DFT results

[PBEsol+SOC] TiVPtS6 [Cm]: magnetization M = 0.11 μB/atom
[BEEF-vdW] praseodymium copper nitride Pr2CuN3 [Immm, #71]: magnetization M = 0.54 μB/atom